First-principles data

Compound & Symmetry & Case & lab value & Theory & Remark & Result \\
\hline
ordered Mo0.75W0.25Te2 & - & sheet & - & PBE & doubtful & ΔEf -0.2 eV per atom \\
Nb3CP2 & R32 & neutral P vacancy, 24-atom cell & - & PBEsol & doubtful & N(E) within ~0.4 eV of EF 0.576 states/eV per atom \\
CoTe2 (cobalt telluride) & P-3m1, #164 & - & CoTe2 (Pnnm): formation enthalpy = -19.5 kcal/mol, or -0.282 eV/atom (measured at 603-723 K, corrected to 298 K with estimated heat capacity change, emf cell) & MACE-MPA-0 (machine-learned potential) & doubtful: it includes the strain energy of another functional's geometry & ΔEf -0.2 eV per atom \\
Ge2 Pd1 Pt3 Si2 & Pm, #6 & - & - & r2SCAN & - & lattice constant a 5.695 Å; lattice constant b 3.629 Å; lattice parameter c 6.090 Å; β (conventional cell) 90.28 degrees \\
InGa4AlN6 (indium gallium aluminum nitride) & Cm, #8 & (010) facet, film thickness 14.7 Å & - & LDA & - & IP 6.2 eV \\
PtPdGe2 (platinum palladium germanide) & Pmn21, #31 & (100) facet, film thickness 7.3 Å & - & PBEsol & - & work function Φ 4.7 eV \\
NiAl4 & I4/m & (001) surface, 5.8 Å film & - & PBE & - & calculated energy band gap 0.0 eV \\
As1 F1 Mo1 & R3m, #160 & sheet, 1 layer thick & - & HSE06 & - & calculated energy band gap 1.9 eV \\
orthorhombic PtSi & - & (100) facet, film thickness 13.9 Å & - & r2SCAN & - & mean distance to the closest neighbouring atom 2.389 Å; slab thickness between the outermost nuclei 13.11 Å; closest atom–atom distance 2.334 Å \\
CuGaO2 & Pna21 & (100) surface, 5.3 Å film & - & PBEsol & - & EA 4.3 eV \\
ordered GaP0.4As0.6 & Cm, #8 & (010) facet, film thickness 7.9 Å & - & MACE-MPA-0 (machine-learned potential) & - & surface energy γ 0.6 J/m2 \\
TiNb2TaSi4 (titanium niobium tantalum silicide) & Pmm2, #25 & neutral titanium antisite on the niobium site (TiNb) (next to 6 Si and 4 Ti), supercell of 32 atoms & - & PBEsol & - & N(E) within ~0.4 eV of EF 0.530 states/eV per atom \\
ScAlN2 & C2/m & S substituting for N (next to 3 Al and 3 Sc), 1 in 24 & - & PBEsol & - & lattice constant a 10.11 Å; lattice constant b 3.044 Å; lattice parameter c 5.302 Å; average bond length at the dopant site (6 nearest neighbors) 2.352 Å; volume change per atom 2.352 % \\
intermetallic Pt3Zn3Al2 & Pm, #6 & silicon at the aluminum position (SiAl) (12-fold site), 1 of 8 replaced & - & PBEsol & - & N(E) within ~0.4 eV of EF 0.286 states/eV per atom \\
Bi1 Sb1 Te3 & R3m, #160 & indium at the bismuth position (InBi), 1 of 7 replaced & - & HSE06 & - & calculated largest gap near EF 0.791 eV; calculated HOMO-LUMO gap 0.791 eV \\
PtPb & P63/mmc & (10-10) surface, 7.5 Å film & - & SevenNet-0 (machine-learned potential) & - & surface energy γ 0.5 J/m2 \\
PbHgS2 (lead mercury sulfide) & R3m, #160 & (11-20) facet, film thickness 8.2 Å & - & HSE06@PBE & - & IP 5.7 eV \\
MgSiAs2O8 & Amm2 & neutral As vacancy (site 1 of 2), 24-atom cell & - & optB88-vdW & - & calculated largest gap near EF 1.371 eV; calculated HOMO-LUMO gap 0.000 eV \\
rock-salt BaS & - & (110) facet, film thickness 9.1 Å & BaS (cubic, Fm-3m): ionisation energy = 4.9 eV (298 K, photoelectric threshold) & HSE06 & - & IP 4.5 eV \\
intermetallic Rh2CoNiAl4 & P4/mmm, #123 & - & - & r2SCAN+rVV10 & - & N(E) within ~0.4 eV of EF 0.382 states/eV per atom; spin polarization ratio near the Fermi energy 24.77 %; highest spin moment of any atom 0.848 μB \\
ordered Ge1.5Si1.5N4 & C2, #5 & neutral vacancy on the silicon sublattice (VSi) (site 1 of 2), supercell of 28 atoms & - & PBE+D2 & - & total spin moment per cell 4 μB; highest spin moment of any atom 0.480 μB \\
intermetallic Ru7Au & Pmm2, #25 & pair in the far arrangement & - & TPSS & - & N(E) within ~0.4 eV of EF 1.029 states/eV per atom \\
intermetallic CoNi4Al5 & P4/mmm, #123 & (110) facet, film thickness 4.0 Å & - & r2SCAN & - & N(E) within ~0.2 eV of EF 0.823 states/eV per atom \\
B1 P1 & P63/mmc, #194 & sheet, 3 monolayers & - & rev-vdW-DF2 & - & IP 5.3 eV \\
rock-salt PbSe & Fm-3m, #225 & - & smallest direct gap = 0.29 eV (rocksalt, 300 K) & GLLB-SC & - & calculated direct band gap 0.654 eV \\
α′-Ag3In & - & (111) facet, film thickness 9.8 Å & - & PBE & - & surface energy γ 0.6 J/m2 \\
ordered Hf0.25Zr0.5Ti0.25O2 & Pm, #6 & copper at the titanium position (CuTi), 1 of 4 replaced & - & PBE & - & total spin moment per cell 1.008 μB; highest spin moment of any atom 0.473 μB \\
intermetallic CuAl7 & P2/m, #10 & neutral vacancy on the aluminum sublattice (VAl) (site 1 of 5), supercell of 32 atoms, under copper-rich conditions & - & PBEsol & doubtful & formation enthalpy 0.7 eV \\
intermetallic YNi3Rh2 & P6/mmm, #191 & - & - & PBEsol & - & ΔEf -0.3 eV per atom \\
intermetallic CoPt2Ni & Cmmm, #65 & - & - & PBEsol & - & ΔEf -0.1 eV per atom \\
F2 Pb1 S2 Zr1 & P4mm, #99 & sheet, 2 monolayers & - & PBE+D3(BJ) & - & mean distance to the closest neighbouring atom 2.427 Å; height difference Δz between the highest and lowest atoms 12.70 Å; average spacing between adjacent layers 7.849 Å \\
SnCuO2 (tin copper oxide) & P4mm, #99 & sheet, 2 monolayers & - & LDA & doubtful & work function Φ 5.0 eV \\